crystal & symmetry & functional & remark & RbScGeCl6–RbScGeBr6 mixing energy (P312 endmembers as reference) [meV per atom] \\
\hline
RbScGeBr2Cl4 & C2 & HSE06 & doubtful: it includes the strain energy of another functional's geometry & -0.837 \\